Computed values

1. CdZn2S2Te (space group P3m1): Stillinger-Weber (force field) volume 24.4 Å³ per atom
2. B2NP (space group P3m1), +1.5% biaxial strain parallel to (11-20): MACE-MPA-0 (machine-learned potential) volume 9.2 Å³ per atom
3. SrMg4Sc (space group F-43m): PET-OMat-S (machine-learned potential) volume 27.1 Å³ per atom
4. FrScTe2 (space group P63/mmc): SG4 volume 35.0 Å³ per atom